Computed values

Within r2SCAN + transition-state theory with a kT/h prefactor, a threefold-coordinated Ge atom with one dangling bond and three Ge neighbours, near the interface between GeO2 and Ge(001) (1.5 Å into the Ge from interface 2, total charge +1, reaction: Ge-H → bare Ge + H in a nearby bond) (remark: one path at one site in one model; more than one step, with one saddle converged; the products have a lower arrangement; a carrier stays in the bands, so the reacting atoms have another charge; not checked against measurements) is found to have a common logarithm of the zero-point-corrected back-reaction rate in s⁻¹ at 125 °C of 7.1 and a common logarithm of the zero-point-corrected back-reaction rate in s⁻¹ at 400 °C of 9.7.